{"formula": "one Sr atom on free-standing monolayer 1H-MoSe2 with O in place of one Se of the upper face", "xc": "HSE06+rVV10 on r²SCAN+rVV10 geometries", "remark": "not checked against measurements; assumes that the spin changes freely", "ΔE‡ for downward passage through the sheet, relative to the landing site on the upper face [eV]": 4.91, "E_a for penetration of the sheet from below, from the landing site [eV]": 3.72}
{"formula": "quartz (SiO2)", "sg": "P3_221, trigonal", "case": "S at the O position complexed with Zr at the Si position, N↑ − N↓ equivalent to 0 μB at q = +2 and 1 μB at q = +1, higher-lying local minimum at q = +2", "xc": "r²SCAN", "remark": "it has rearranged away from the named sites; such values missed their lab check", "reorganization energy in charge state +1, from the optimized geometry of charge state +2 [eV]": 3.36}
{"formula": "aminated monoclinic HfO2(001), with 3.8 bridging NH2 and 3.8 bridging OH per nm²", "case": "surface O atom (bonded to 2 Hf, and to Mo of the adsorbate; accepting an H bond from O; 0.3 Å below the adsorbate-free surface's top heavy atom) beside the adsorbed product of the step N-H* + MoO2Cl2 → N-MoO2Cl* + HCl, coverage 0.95 per nm²", "xc": "r²SCAN on r²SCAN+rVV10 geometries", "remark": "the surface is metastable, as it has a lower form; the product may have lower forms", "Q_Bader of O (ground state) [e]": -1.26, "Bader charge on core-ionised O, counting the hole's positive charge [e]": -0.79}
{"formula": "dissociation of adsorbed cyclo[C(CH3)(SiI2)CHCHCHCH] into adsorbed MeCp and adsorbed SiI2 on Si-terminated ZrSi2(021), with axes c < a < b", "xc": "rev-vdW-DF2", "TS C···Si distance (bond cleavage) [Å]": 2.55, "rigid-slab imaginary frequency at the first-order saddle point, given as a positive number [1/cm]": 145, "total net Bader charge of the adsorbed species in the TS geometry [e]": -0.99, "ZPE(TS) − ZPE(reactant state) [eV]": -0.07}